We ran HSE on LaBr2Cl (Pm, No. 6) and found that its calculated band gap is 4.79 eV.
When a two-dimensional crystal of ordered AlSe0.5S0.5 (R3m, No. 160) (1 layer) is calculated with HSE06@PBE, the calculated band gap is 2.83 eV.
We ran GGA-PBE on HfSTe (P3m1, No. 156) and found that its calculated band gap is 0.00 eV.
When Zn3Ag (Imm2) is calculated with PBE+D3(BJ), the calculated band gap is 0.00 eV. In the lab, Ag0.25Zn0.75 (alloy, P63/mmc) shows a band gap of 0 eV (a metal, no gap).
We ran rev-vdW-DF2 on the (11-20) surface of Nb2CP (P63/mmc) (4.9 Å film) and found that its calculated band gap is 0.00 eV.
When a (001) slab of NaCl (about 14 Å thick, with K for the outermost Na) is calculated with LDA (remark: doubtful), the calculated band gap is 5.22 eV.
When the (0001) surface of α-quartz SiO2 (P3221) (7.3 Å film) is calculated with HSE06@PBE, the calculated band gap is 5.54 eV. In experiments on bulk SiO2 (quartz, P3121), the band gap is 9.0 eV (approximate).
We ran HSE on the (100) surface of InAl4Sb5 (Imm2) (8.9 Å film) and found that its calculated band gap is 1.41 eV.